{"formula": "reduced-density amorphous InGaZnO4 (ρ = 4.75 g cm⁻³)", "case": "Ga atom (bonded to 4 O at 1.81 to 1.88 Å) (the higher in coupling of 2 such), defect-free, quenched sample 1", "xc": "LAK on r2SCAN geometries", "remark": "such values missed their lab check; a learned potential made the glass", "⁷¹Ga quadrupolar coupling constant C_Q [MHz]": 17.4}